First-principles data

With binary-encounter-Bethe (BEB) theory on Hartree-Fock orbitals with an ωB97M-V threshold, we obtain for gaseous GaMeBr2 (name: dibromo(methyl)gallium) (remark: not checked against measurements) a total electron ionization cross section at 12 eV of 0.575 Å², a total electron ionization cross section at 15 eV of 2.59 Å², a total electron ionization cross section at 20 eV of 6.00 Å², a total electron ionization cross section at 30 eV of 10.1 Å², a total electron ionization cross section at 50 eV of 13.2 Å² and a total electron ionization cross section at 70 eV of 13.6 Å².

Calculations on gaseous C6F6 (name: hexafluorobenzene) with binary-encounter-Bethe (BEB) theory on Hartree-Fock orbitals with an ωB97M-V threshold (remark: not checked against measurements) yield a total electron ionization cross section at 12 eV of 0.409 Å², a total electron ionization cross section at 15 eV of 1.02 Å², a total electron ionization cross section at 20 eV of 2.23 Å², a total electron ionization cross section at 30 eV of 6.00 Å², a total electron ionization cross section at 50 eV of 10.7 Å² and a total electron ionization cross section at 70 eV of 12.8 Å².

With binary-encounter-Bethe (BEB) theory on Hartree-Fock orbitals with an ωB97M-V threshold, we obtain for gaseous LaCl3(AsH3) (name: (arsine)trichlorolanthanum) (remark: not checked against measurements; Hartree-Fock's electronic state may differ from DFT's) a total electron ionization cross section at 12 eV of 0.239 Å², a total electron ionization cross section at 15 eV of 3.06 Å², a total electron ionization cross section at 20 eV of 8.03 Å², a total electron ionization cross section at 30 eV of 13.9 Å², a total electron ionization cross section at 50 eV of 18.4 Å² and a total electron ionization cross section at 70 eV of 19.1 Å².

Calculations on gaseous Cl2 (name: chlorine) with binary-encounter-Bethe (BEB) theory on Hartree-Fock orbitals with an ωB97M-V threshold (remark: not checked against measurements) yield a total electron ionization cross section at 12 eV of 0.112 Å², a total electron ionization cross section at 15 eV of 0.754 Å², a total electron ionization cross section at 20 eV of 2.27 Å², a total electron ionization cross section at 30 eV of 4.35 Å², a total electron ionization cross section at 50 eV of 6.03 Å² and a total electron ionization cross section at 70 eV of 6.35 Å².

Calculations on gaseous SiF2I2 (name: difluorodiiodosilane) with binary-encounter-Bethe (BEB) theory on Hartree-Fock orbitals with an ωB97M-V threshold (remark: not checked against measurements) yield a total electron ionization cross section at 12 eV of 0.741 Å², a total electron ionization cross section at 15 eV of 2.81 Å², a total electron ionization cross section at 20 eV of 5.83 Å², a total electron ionization cross section at 30 eV of 9.88 Å², a total electron ionization cross section at 50 eV of 12.8 Å² and a total electron ionization cross section at 70 eV of 13.2 Å².

Calculations on gaseous SiOF(OH) (name: fluoro(hydroxo)oxosilicon) with binary-encounter-Bethe (BEB) theory on Hartree-Fock orbitals with an ωB97M-V threshold (remark: not checked against measurements) yield a total electron ionization cross section at 12 eV of 0.0593 Å², a total electron ionization cross section at 15 eV of 0.479 Å², a total electron ionization cross section at 20 eV of 1.43 Å², a total electron ionization cross section at 30 eV of 3.42 Å², a total electron ionization cross section at 50 eV of 5.45 Å² and a total electron ionization cross section at 70 eV of 6.22 Å².

Calculations on gaseous MoO2Cl(OH) (name: chloro(hydroxo)dioxomolybdenum) with binary-encounter-Bethe (BEB) theory on Hartree-Fock orbitals with an ωB97M-V threshold (remark: not checked against measurements; Hartree-Fock's electronic state may differ from DFT's) yield a total electron ionization cross section at 12 eV of 0.0393 Å², a total electron ionization cross section at 15 eV of 0.675 Å², a total electron ionization cross section at 20 eV of 2.68 Å², a total electron ionization cross section at 30 eV of 6.07 Å², a total electron ionization cross section at 50 eV of 9.27 Å² and a total electron ionization cross section at 70 eV of 10.3 Å².

With binary-encounter-Bethe (BEB) theory on Hartree-Fock orbitals with an ωB97M-V threshold, we obtain for gaseous SnF4(PH3) (name: tetrafluoro(phosphine)tin) (remark: not checked against measurements) a total electron ionization cross section at 12 eV of 0.00184 Å², a total electron ionization cross section at 15 eV of 0.261 Å², a total electron ionization cross section at 20 eV of 1.55 Å², a total electron ionization cross section at 30 eV of 4.90 Å², a total electron ionization cross section at 50 eV of 8.36 Å² and a total electron ionization cross section at 70 eV of 9.67 Å².

With binary-encounter-Bethe (BEB) theory on Hartree-Fock orbitals with an ωB97M-V threshold, we obtain for gaseous GeF2I2 (name: difluorodiiodogermane) (remark: not checked against measurements) a total electron ionization cross section at 12 eV of 0.593 Å², a total electron ionization cross section at 15 eV of 2.60 Å², a total electron ionization cross section at 20 eV of 5.65 Å², a total electron ionization cross section at 30 eV of 9.78 Å², a total electron ionization cross section at 50 eV of 12.8 Å² and a total electron ionization cross section at 70 eV of 13.3 Å².

Calculations on gaseous PdCl2 (name: palladium dichloride) with binary-encounter-Bethe (BEB) theory on Hartree-Fock orbitals with an ωB97M-V threshold (remark: not checked against measurements; Hartree-Fock's electronic state may differ from DFT's) yield a total electron ionization cross section at 12 eV of 0.0812 Å², a total electron ionization cross section at 15 eV of 1.29 Å², a total electron ionization cross section at 20 eV of 3.66 Å², a total electron ionization cross section at 30 eV of 6.96 Å², a total electron ionization cross section at 50 eV of 9.70 Å² and a total electron ionization cross section at 70 eV of 10.3 Å².

Calculations on gaseous SbCl2(NCO) (name: dichloro(isocyanato)antimony) with binary-encounter-Bethe (BEB) theory on Hartree-Fock orbitals with an ωB97M-V threshold (remark: not checked against measurements) yield a total electron ionization cross section at 12 eV of 0.153 Å², a total electron ionization cross section at 15 eV of 1.38 Å², a total electron ionization cross section at 20 eV of 4.35 Å², a total electron ionization cross section at 30 eV of 8.75 Å², a total electron ionization cross section at 50 eV of 12.5 Å² and a total electron ionization cross section at 70 eV of 13.4 Å².

With binary-encounter-Bethe (BEB) theory on Hartree-Fock orbitals with an ωB97M-V threshold, we obtain for gaseous CF3C≡CH (name: 3,3,3-trifluoropropyne) (remark: not checked against measurements) a total electron ionization cross section at 12 eV of 0.00348 Å², a total electron ionization cross section at 15 eV of 0.525 Å², a total electron ionization cross section at 20 eV of 1.42 Å², a total electron ionization cross section at 30 eV of 3.66 Å², a total electron ionization cross section at 50 eV of 6.24 Å² and a total electron ionization cross section at 70 eV of 7.25 Å².

Calculations on gaseous BH3(NCMe) (name: (acetonitrile)trihydridoboron) with binary-encounter-Bethe (BEB) theory on Hartree-Fock orbitals with an ωB97M-V threshold (remark: not checked against measurements) yield a total electron ionization cross section at 12 eV of 0.548 Å², a total electron ionization cross section at 15 eV of 1.44 Å², a total electron ionization cross section at 20 eV of 3.35 Å², a total electron ionization cross section at 30 eV of 6.33 Å², a total electron ionization cross section at 50 eV of 8.74 Å² and a total electron ionization cross section at 70 eV of 9.23 Å².

With binary-encounter-Bethe (BEB) theory on Hartree-Fock orbitals with an ωB97M-V threshold, we obtain for gaseous TiCl3(OSiH3) (name: trichloro(siloxo)titanium) (remark: not checked against measurements; Hartree-Fock's electronic state may differ from DFT's) a total electron ionization cross section at 12 eV of 0.0604 Å², a total electron ionization cross section at 15 eV of 1.32 Å², a total electron ionization cross section at 20 eV of 5.37 Å², a total electron ionization cross section at 30 eV of 11.0 Å², a total electron ionization cross section at 50 eV of 15.5 Å² and a total electron ionization cross section at 70 eV of 16.5 Å².

Calculations on gaseous BH2(SMe) (name: (methanethiolato)borane) with binary-encounter-Bethe (BEB) theory on Hartree-Fock orbitals with an ωB97M-V threshold (remark: not checked against measurements) yield a total electron ionization cross section at 12 eV of 0.358 Å², a total electron ionization cross section at 15 eV of 1.34 Å², a total electron ionization cross section at 20 eV of 3.42 Å², a total electron ionization cross section at 30 eV of 6.39 Å², a total electron ionization cross section at 50 eV of 8.63 Å² and a total electron ionization cross section at 70 eV of 8.95 Å².

Calculations on gaseous GeCl2 (name: germanium dichloride) with binary-encounter-Bethe (BEB) theory on Hartree-Fock orbitals with an ωB97M-V threshold (remark: not checked against measurements) yield a total electron ionization cross section at 12 eV of 0.244 Å², a total electron ionization cross section at 15 eV of 1.49 Å², a total electron ionization cross section at 20 eV of 3.97 Å², a total electron ionization cross section at 30 eV of 7.08 Å², a total electron ionization cross section at 50 eV of 9.32 Å² and a total electron ionization cross section at 70 eV of 9.57 Å².